a free-standing (110) film of 6 cation layers cut from tetragonal (P42/nmc) HfO2, indexed on a 3.6 × 3.6 × 5.2 Å cell, with 1 H2O taken up on each face per 26 Å² cell by r2SCAN on r2SCAN+rVV10 geometries (remark: not checked against measurements) → energy of the crystal that it was cut from relative to the bulk monoclinic (P21/c) phase 147.5 meV per cation
vacuum-separated Hf0.5Zr0.5O2 (001) slab containing 2 cation planes and constructed from the non-centrosymmetric orthorhombic structure (space group Pca2_1), [001] polar axis, layer-by-layer Hf/Zr ordering, O → 2 F exchange on both faces (2 per face per 26 Å²), faces assigned by as-cut polarity by r2SCAN+rVV10 (remark: not checked against measurements) → energy of the crystal that it was cut from relative to the bulk monoclinic (P21/c) phase 39.3 meV per cation
unsupported (100) nanosheet comprising 3 cationic layers of antipolar Pbca-ZrO2, clean slab, indexed to a 10.1 × 5.3 × 5.1 Å bulk cell by r2SCAN on r2SCAN+rVV10 geometries (remark: not checked against measurements) → energy of the crystal that it was cut from relative to the bulk monoclinic (P21/c) phase 39.8 meV per cation